{"compound": "reactant complex (RC) for the ligand-exchange reaction WH(O)Cl₃ + BH₃ → WH₂(O)Cl₂ + BH₂Cl in the gas phase", "system": "spin singlet", "method": "ωB97M-V//ωB97X-D3(BJ)", "remark": "not checked against measurements", "enthalpy relative to the separated reactants at 298 K [kJ/mol]": -73.7}
{"compound": "intermediate complex in the gas-phase insertion reaction of RhCl(CO)₂ with GeH₂ forming Rh(GeH₂Cl)(CO)₂", "system": "on the singlet surface but off the reaction path, with the old bonds as well as the new", "method": "PW6B95-D3(BJ)//ωB97X-D3(BJ)", "remark": "not checked against measurements", "enthalpy relative to the separated reactants at 298 K [kJ/mol]": -219.0}
{"compound": "the reactant complex of the gas-phase ligand exchange TaH3Br2 + AlH3 → TaH4Br + AlH2Br", "system": "singlet", "method": "r²SCAN-D4//ωB97X-D3(BJ)", "remark": "not checked against measurements", "enthalpy relative to the separated reactants at 298 K [kJ/mol]": -165.3}
{"compound": "the reactant complex of the gas-phase protolysis Zn(C2H5)(OH) + H2O → Zn(OH)2 + C2H6", "system": "singlet", "method": "ωB97M-V//ωB97X-D3(BJ)", "remark": "not checked against measurements", "enthalpy relative to the separated reactants at 298 K [kJ/mol]": -44.7}